- rhombohedral Al<sub>3</sub>Ni<sub>2</sub> in R-3m, -1% uniaxial strain parallel to [0001]: EAM (force field) volume per atom 13 Å^3/atom
- cubic perovskite BaMoO<sub>3</sub>: DFT-PBEsol volume per atom 13 Å^3/atom
- Bi<sub>2</sub>GeTe<sub>4</sub>, 2D slab, +1% uniaxial strain along the shortest lattice vector: PW91 (remark: doubtful: the k-points may have missed a band edge, or a crossing of bands) ionization energy 5.2 eV
- WCrO6, sheet, on the lattice of WMoO6: DFT-PBEsol (remark: doubtful; without LO-TO splitting) maximum zone-center phonon frequency (no LO-TO splitting) 1065 cm-1